Simulation summary

When LiNaPb2Cl6 in R3 (R3 order with 100% unlike pairs) is calculated with PET-OMAD-S (machine-learned potential), the volume is 26.3 Å³ per atom.